Calculated properties

At the r²SCAN-D4//ωB97X-D3(BJ) level, the gas-phase dissociative electron attachment e⁻ + Et2S2 → CH3CHSSCH2CH3⁻ + H (parent molecule: diethyl disulfide) (remark: not checked against measurements) shows a thermochemical threshold energy at 0 K of 2.21 eV.
At the RPBE level, NbN (niobium nitride) in Fm-3m (fully relaxed (110)[1-10] shear deformation) (remark: in r2SCAN the structure is unstable, or nearly so, even before it's strained) shows a true shear stress (at 21% shear strain) of 21.5 GPa and a true shear stress (at 24.5% shear strain) of 19.8 GPa.
At the LDA on rescaled PBEsol geometries level, the step along [011] on the Al-ended (100) surface of NiAl in Pm-3m (unreconstructed, one layer high, from the vicinal (6 -1 1) surface with terraces 12.2 Å wide, lowest-energy edge termination in PBEsol at midway chemical potentials, whose least coordinated atom is Al with 7 neighbours, with 1 fewer Al atom per period than the crystal and its terraces would have) (remark: the same calculation in r2SCAN+rVV10 missed its lab check) shows a step formation energy per period (chemical potentials midway between the pure elements' limits) of 414 meV, a step formation energy per length (chemical potentials midway between the pure elements' limits) of 103.3 meV/Å, a step formation energy per period (Ni-rich, at pure Ni's chemical potential) of -295 meV and a step formation energy per period (Al-rich, at pure Al's chemical potential) of 1124 meV.
At the PBEsol level, Al0.75Sc0.25N (wurtzite), Si content 6.25% of cation sites, compensating cation vacancies 2.08% of cation sites (no applied stress, one quasirandom Al32Sc12Si3N48 supercell, single-domain homogeneous reversal by way of the h-BN-type structure) (remark: not checked against measurements) shows a switching barrier of 101.6 meV per formula unit, an energy of the reversed state relative to the start, with the dopants left in place of -1.4 meV per formula unit and a spontaneous polarization (half the charge switched along c) of 115.5 μC/cm².
At the ωB97M-V/SMD//B3LYP-D4 with 12 explicit outer waters plus a DLPNO-CCSD(T) correction found without them level, the aqueous equilibrium [TiO(H2O)5]²⁺ + Cl⁻ + H⁺ ⇌ [TiCl(OH)(H2O)4]²⁺ + H2O (remark: not checked against measurements, and ωB97M-V/SMD's mean absolute error on binding constants is 1.8 log units) shows a log10 of the equilibrium constant at 25 °C of -7.3.
According to rev-vdW-DF2, NH3 adsorbed on θ-TaN(0001) terminated by a complete layer of NH at the sites of the next N (1.12 intact molecules per nm²) (remark: not checked against measurements; an idealized termination) has an adsorption energy (negative if bound) of -0.19 eV.
According to r²SCAN+rVV10, one HCl molecule in hydrogenated amorphous silicon carbide (a-SiC:H, 42 at.% H, Si40C44H60 cell) (most favorable site in one cell, center to nearest glass atom 1.76 Å before insertion, shortest contact after insertion 1.44 Å for H–H, no thermal motion) (remark: the glass is a bond-switching model; for the intact gas, which may also react with the glass) has a Bader charge of the molecule of -0.05 e, a bond length in the molecule of 1.317 Å, a largest displacement of an atom of the glass of 0.93 Å and a strain energy of the glass of 0.29 eV.
According to r²SCAN+rVV10, the reaction TiCl2* + F* + HCl(g) → TiCl3* + HF(g) at a top Ti atom (originally bonded to 4 O and 2 F) on fluorinated anatase TiO2(101) carrying 10.3 F/nm² (1.16 nm² supercell) (remark: not checked against measurements; a state may be metastable) has a reaction energy of the ligand's uptake of 1.53 eV.